Ni<sub>2</sub>SnZr<sub>2</sub> in Cmmm, +0.75% biaxial strain in the (010) plane; PBEsol+DMFT; largest lasting moment of a d shell in the paramagnet 0.036 μB; largest instantaneous moment of a d shell 1.038 μB; mass enhancement of the quasiparticles 1.094
CoNi<sub>5</sub> in P-62m; PBEsol+DMFT; largest lasting moment of a d shell in the paramagnet 1.270 μB; largest instantaneous moment of a d shell 1.753 μB; mass enhancement of the quasiparticles 2.464